{"formula": "Fr2AgBi", "sg": "Cmcm", "xc": "r2SCAN+rVV10", "formation energy [eV per atom]": -0.38}
{"formula": "MgIn₂GeO₆", "sg": "No. 146", "xc": "DFT (r2SCAN)", "formation energy [eV per atom]": -2.06}
{"formula": "V-Fe-Ga compound VFe₄Ga₃", "sg": "No. 69", "xc": "DFT (r2SCAN)", "formation energy [eV per atom]": -0.05}
{"formula": "Li₃Pm₂DyS₆ (lithium promethium dysprosium sulfide)", "sg": "No. 12", "xc": "DFT (r2SCAN)", "formation energy [eV per atom]": -2.08}
{"formula": "Ca-Y compound Ca₂Y", "sg": "No. 164", "xc": "DFT (r2SCAN)", "formation energy [eV per atom]": 0.09}
{"formula": "Y₂FeCoGe₄ (yttrium iron cobalt germanide)", "sg": "No. 38", "xc": "DFT (r2SCAN)", "formation energy [eV per atom]": -0.52}
{"formula": "SrAu₃Ge (strontium gold germanide)", "sg": "No. 107", "xc": "DFT (r2SCAN)", "formation energy [eV per atom]": -0.54}
{"formula": "CaNi6Ga4", "sg": "P-6m2", "xc": "DFT (r2SCAN)", "formation energy [eV per atom]": -0.36}
{"formula": "RaSb (radium antimonide)", "sg": "No. 189", "xc": "r2SCAN+rVV10", "formation energy [eV per atom]": -1.08}
{"formula": "Ag2GaSe2S", "sg": "Cc", "xc": "DFT (r2SCAN)", "formation energy [eV per atom]": -0.35}
{"formula": "CsLiTlBr₃ (cesium lithium thallium bromide)", "sg": "No. 11", "xc": "r2SCAN+rVV10", "formation energy [eV per atom]": -1.53}
{"formula": "Y₄AuS₃ (yttrium gold sulfide)", "sg": "No. 65", "xc": "DFT (r2SCAN)", "formation energy [eV per atom]": -1.90}
{"formula": "Zr₂Cr₄Zn₃N₃ (zirconium chromium zinc nitride)", "sg": "No. 15", "xc": "DFT (r2SCAN)", "formation energy [eV per atom]": -0.72}
{"formula": "Mn₄Si₅O₁₅", "sg": "No. 2", "xc": "r2SCAN+U", "formation energy [eV per atom]": -2.66}
{"formula": "Ba2Sn8Sb", "sg": "P-1", "xc": "DFT (r2SCAN)", "formation energy [eV per atom]": -0.29}
{"formula": "Cs2MnNp2Se6", "sg": "C2/m", "xc": "r2SCAN+rVV10", "formation energy [eV per atom]": -1.49}